First-principles data

According to HSE06 hybrid DFT, S_O in m-hafnium oxide (charge +1, spin 1/2, on the O site with 3 Hf at a mean 2.08 Å, about C1 symmetry, nucleus: S with 2 O at 2.35 to 2.58 Å and 4 Hf at 2.43 to 2.89 Å, part of the defect and with the most spin) (remark: this charge is never the stable one) has a ³³S nuclear quadrupole coupling constant of -32.5 MHz, an EFG asymmetry parameter η of 0.16, a spin-up minus spin-down electron count in the atom's Voronoi cell of 0.548 electrons, a site-projected net spin of s character (PAW sphere) of 0.014 electrons, an integrated p spin density inside the atomic PAW sphere of 0.363 electrons and a d contribution to the site's PAW-sphere spin magnetisation of 0.005 electrons.